[DFT (r2SCAN)] cubic Ni4 O8 Si1 Sn1 [#216]: frequency of the lowest Γ-point optical mode (negative values denote imaginary frequencies) = 148.6 cm^-1
[HSE06+D3(BJ)] monoclinic H3 Nb2 S6 Ta1 [#8], at the lattice parameters of TaNb2Se6H3: frequency of the lowest Γ-point optical mode (negative values denote imaginary frequencies) = 144.8 cm^-1